Simulation summary

## diamond (carbon), defect pair of a substitutional N atom and a substitutional Al atom, charge 0, atom: N with 3 C at 1.51 Å and 1 Al at 1.76 Å, part of the defect
r²SCAN ΔSCF results
remark: such values missed their lab check
N 1s core-level binding energy shift relative to substitutional N on the C site in charge state +1: -2.30 eV
initial-state component of the N 1s XPS chemical shift, referenced to nitrogen substituting for carbon in the +1 charge state: -2.81 eV
final-state contribution to the N 1s core-level shift relative to N on the C site in charge state +1: 0.51 eV

## InGaZnO4 in P2/m, Sn on In's site next to Zn on Ga's site, Ga and Zn ordered in rows, charge +1, spin 1/2, on the In site with 6 O at a mean 2.19 Å, about Cs symmetry, nucleus: In with 6 O at 2.15 to 2.25 Å, 3.14 Å from the atom with the most spin
PBEsol on HSE06 geometries results
remark: not a gapped ground state in this method
CQ(¹¹⁵In): 186 MHz
site spin magnetisation (Voronoi-cell integration): -0.001 electrons

## 2H-molybdenum disulfide, F replacing S, 2H, expt. lattice, +1 charge state
DFT (r2SCAN) results
remark: such values missed their lab check, which had only other elements
ΔEB(Mo 3d) relative to the perfect crystal (initial state, mean of 3 atoms 2.2 Å from the defect centre): 0.75 eV
S 2p XPS binding energy shift from the pristine host (initial-state approximation, one atom 2.8 Å away from the defect center): 0.46 eV
ΔEB(S 2p) relative to the perfect crystal (initial state, mean of 6 atoms 3.2 Å from the defect centre): 0.43 eV
ΔEB(S 2p) relative to the perfect crystal (initial state, mean of 3 atoms 3.8 Å from the defect centre): 0.15 eV
ΔEB(Mo 3d) relative to the perfect crystal (initial state, mean of 2 atoms 3.8 Å from the defect centre): 0.41 eV
ΔEB(S 2p) relative to the perfect crystal (initial state, mean of 5 atoms 4.2 Å from the defect centre): 0.51 eV

## 4H-silicon carbide in P63mc, defect pair of a F interstitial defect and F replacing C, 4H polytype, charge +1, spin 1/2, on the quasi-cubic site of C, about C1 symmetry, nucleus: F with 2 Si at 1.76 to 1.80 Å, part of the defect, 2.95 Å from the atom with the most spin
r²SCAN on HSE06 geometries results
remark: probably depends on the cell's size
site spin magnetisation (Voronoi-cell integration): 0.030 electrons

## rutile TiO2 supercell (8 formula units) containing 1 oxygen vacancy and 2 Al substituting for Ti, lowest-energy configuration found, (101) film strained 50% of the way to the IrO2 lattice, space group P1, ideal rutile axes
DFT-PBEsol results
remark: the same calculation in PBEsol on the r2SCAN+rVV10 structure missed its lab check
electronic dielectric constant along a: 5.56
clamped-ion permittivity along the b axis: 5.49
optical dielectric constant along the c axis: 6.47

## clean (110) surface of NiAl, N atom (bonded to H and 2 C, and to Al of the surface) of intact adsorbed HNEt2, θ = 1.08 nm⁻²
RPBE ΔSCF on r²SCAN+rVV10 geometries results
remark: its lab check passed, but had no case like this
N 1s core-level binding energy (CLBE, Fermi-level reference, aligned to one measured peak): 400.00 eV

## H3PO4 + Ge(OH)3(NH2) reaction leading to NH3 + P(O)(OH)2(OGe(OH)3) in an aqueous medium, 1 M undissociated species in pure water, implicit solvent only
LC-ωPBE-D3(BJ)/SMD//B3LYP-D4 results
remark: checked against only a few measurements
ΔG at 25 °C: -14.9 kJ mol⁻¹

## Ru(0001)-(2×2) with 0.25 ML of O in hcp sites, surface Ru atom (bonded to H and 9 Ru; 1.3 Å below the adsorbate-free surface's top heavy atom) beside the adsorbed product of the step Ti(NMe2)4 → Ti(NMe2)3* + NMe2*, θ = 0.99 nm⁻²
PBEsol ΔSCF on r²SCAN+rVV10 geometries results
remark: its lab check passed, but had no case like this; the product may have lower forms
Ru 3d5/2 core-level binding energy (CLBE, Fermi-level reference, aligned to one measured peak): 279.67 eV
Ru 3d5/2 binding energy shift relative to the substrate peak: -0.32 eV

## gaseous Al(tBu), name: (tert-butyl)aluminium
binary-encounter-Bethe (BEB) theory on Hartree-Fock orbitals with an ωB97M-V threshold results
remark: not checked against measurements
total ionization cross section at an incident electron energy of 50 eV: 14.5 Å²
total ionization cross section at an incident electron energy of 70 eV: 14.8 Å²
total ionization cross section at an incident electron energy of 100 eV: 14.0 Å²
total ionization cross section at an incident electron energy of 200 eV: 10.7 Å²
total ionization cross section at an incident electron energy of 500 eV: 6.07 Å²
total ionization cross section at an incident electron energy of 1000 eV: 3.63 Å²

## an isolated pair of neutral Cr and Pb atoms, lowest electronic state found, head-on collision, by centre-of-mass energy
scalar-relativistic LDA results
remark: not checked against measurements
minimum approach distance at an energy of 300 eV: 0.891 Å
minimum approach distance at an energy of 1000 eV: 0.655 Å
minimum approach distance at an energy of 3000 eV: 0.4723 Å

## gas-phase dissociative electron attachment e⁻ + Al(NMe2) → Al + NMe2⁻
r²SCAN-D4//ωB97X-D3(BJ) results
remark: not checked against measurements
0 K thermochemical threshold energy: 3.13 eV

## bare TiN(100) slab, inhibitor layer of ethanethiol (bound by EtSH → C2H5S* + ½ H2), 1.78 nm² periodic slab model
rev-vdW-DF2//r²SCAN+rVV10 results
remark: r2SCAN+rVV10 missed its lab check on layers' densities and losses; its electronic state is in doubt
reaction energy per additional molecule on increasing the coverage from 5 to 5.6 nm⁻²: -0.35 eV

## zincblende GaN with 8.33% Yb cation substitution, zero pressure, one Ga44Yb4N48 SQS
DFT (r2SCAN) results
remark: not checked against measurements
total energy relative to the wurtzite structure: 25.0 meV per formula unit

## Hf2Au in I4/mmm, r2SCAN structure
HSE06 + Boltzmann transport with a constant mean free path results
remark: the same calculation in r2SCAN missed its lab check
initial slope dρ_H/dB of the ordinary Hall resistivity for B ∥ a at 295 K (negative if electron-like): 8.23 ×10⁻¹⁰ m³/C
ordinary Hall coefficient R0 in the low-field limit (T = 295 K, H ∥ c, negative for electrons): 2.46 ×10⁻¹⁰ m³/C
ordinary RH at 295 K (low-field limit, directional average, negative if electron-like): 6.31 ×10⁻¹⁰ m³/C

## the reaction RuCl2(CO)* → RuCl(CO)* + Cl* on Ru/Si-terminated CsCl-type RuSi(110)
rev-vdW-DF2 results
remark: the saddle has no imaginary mode on a rigid slab
Ru–Cl distance in the transition state, breaking bond: 3.23 Å
q_ads(TS), net Bader charge: -1.32 e
ZPE difference between transition state and initial state: -0.03 eV

## isolated Cu⁰–Hf⁰ atom pair, unrestricted formalism, lowest electronic state obtained
scalar-relativistic r²SCAN results
total spin squared ⟨S²⟩ at an interatomic distance of 1.4 Å: 3.79
total spin squared ⟨S²⟩ at an interatomic distance of 1.5 Å: 3.76
total spin squared ⟨S²⟩ at an interatomic distance of 1.6 Å: 3.76
total spin squared ⟨S²⟩ at an interatomic distance of 1.8 Å: 3.77
total spin squared ⟨S²⟩ at an interatomic distance of 2 Å: 1.50
total spin squared ⟨S²⟩ at an interatomic distance of 2.2 Å: 1.48

## gas-phase protolysis Ir(Me-amd)(CO)2 + N2H4 → Ir(NH2NH)(CO)2 + HMe-amd, HMe-amd: N,N'-dimethylacetamidine, Me-amd: N,N'-dimethylacetamidinate
ωB97X-D3(BJ) results
r(Ir–N) for the bond formed in the first product: 2.03 Å
Mayer bond order of the new Ir-N bond in the first product: 1.27
net atomic charge of Ir in the first product by Hirshfeld partitioning: 0.01 e
length of the newly formed H–N bond in the second product: 1.00 Å
Mayer bond order of the second product's new hydrogen–nitrogen bond: 0.97

## α-Ga2O3 in R-3c, interstitial Fe, charge +2, 4 unpaired electrons, no free-carrier scattering, averaged over directions
PBEsol (partly with r²SCAN force constants) + T-matrix and Boltzmann transport results
remark: the same calculation in r2SCAN missed its lab check on dopants that give free carriers; the defect's scattering is probably a little low; leaves out scattering by the defect's spin or reorientation
300 K lattice thermal conductivity at a defect density of 1E17 cm-3: 15.2 W/m-K
phonon thermal conductivity at 300 K and a defect density of 1 × 10¹⁸ cm⁻³: 15.2 W/m-K
phonon contribution to the thermal conductivity at 300 K with 1 × 10¹⁹ defects per cm³: 14.6 W/m-K
κph (T = 300 K, N_def = 1 × 10²⁰ cm⁻³): 11.5 W/m-K
κ_lat(300 K) at a defect concentration of 1×10²¹ cm⁻³: 6.09 W/m-K

## pre-reaction complex for the gas-phase abstraction reaction RhCl(CO)2 + CH3 → Rh(CO)2 + CH3Cl, 2S+1 = 2
PBE0-D3(BJ)//ωB97X-D3(BJ) results
remark: not checked against measurements
ΔH(298 K) relative to separated reactants: -104.7 kJ mol⁻¹

## the reaction Rh(acac)3(g) + 69/2 H2O2(g) → Rh(s) + 15 CO2(g) + 45 H2O(g), acac: acetylacetonate
optB88-vdW//rev-vdW-DF2 results
remark: this method missed its lab check, putting depositions too far uphill
reaction energy without zero-point or thermal corrections: -105.19 eV
reaction free energy ΔG(T = 200 °C, pi = 1 bar for each gas): -122.12 eV
reaction free energy ΔG(T = 300 °C, pi = 1 bar for each gas): -125.45 eV
reaction free energy ΔG(T = 400 °C, pi = 1 bar for each gas): -128.69 eV

## wurtzite aluminum nitride, C replacing Al, charge 0, spin 1/2, about Cs symmetry, nucleus: Al with 4 N at 1.87 to 2.03 Å, 3.15 Å from the atom with the most spin
r²SCAN on HSE06 geometries results
remark: the isotropic part lacks core polarization
²⁷Al Fermi contact coupling A_iso: 88.9 MHz
axial part b of the aluminum-27 hyperfine interaction (A∥ = A_iso + 2b): 4.68 MHz

## amorphous In-Ga-O with In:Ga = 1:1, O atom (bonded to 2 In and 1 Ga; to 1 In and 2 Ga without the defect; 2.09 Å from the defect) at interstitial H (charge -1; as a hydroxyl; nearest metals Ga at 2.4 Å, In at 2.6 Å, In at 2.7 Å, Ga at 2.8 Å and Ga at 2.9 Å)
DFT (r2SCAN) results
remark: such values missed their lab check; a learned potential made the glass; the structure isn't a minimum in HSE06; metals trap two of the electrons, and in HSE06 such forms are almost never as stable as charge +1; includes a lasting rearrangement of the glass
¹⁷O C_Q: 5.61 MHz
asymmetry parameter η of the electric field gradient tensor: 0.30

## fluorinated wurtzite ZnO(10-10), with 11.9 F per nm², reaction Zn* + F* + HCOOH(g) → Zn(HCOO)* + HF(g) at a top Zn atom (originally bonded to 4 F and 1 O), 1.34 nm² cell
ωB97M-V//r²SCAN+rVV10 results
remark: not checked against measurements; the surface is metastable, as it has a lower form
reaction energy of the ligand uptake step: -0.24 eV

## Si4O5N2 on Si(001), Si dangling bond (backed by three Si, a model of the Pb1 centre) near the interface, 1.0 Å into the Si from interface 2, total charge +1, reaction: Si-H + H in a bond of the channel → bare Si + H2
HISS results
remark: one path at one site in one model; the H2 is bound to the site; the reactants have a lower arrangement; the same calculation in HSE06 missed its lab check
Ea (forward): 0.74 eV
EFS − EIS: 0.17 eV